Formula, System, Functional, Remark, Energy relative to the rock salt phase [meV per formula unit]
"zb-AlN:Ca,V with Ca on 25% and V on 12.5% of cation sites", "zero stress, one Al₃₀Ca₁₂V₆N₄₈ special quasirandom structure (SQS)", DFT (LDA), not checked against measurements, -83.9